Simulation summary

Crystal  Space group  System  Method  Net spin moment of the cell [μB]  Largest spin moment on one atom [μB]
RbCOF3  P21/c  N substituting for O, 1 in 4  PBEsol  1  0.357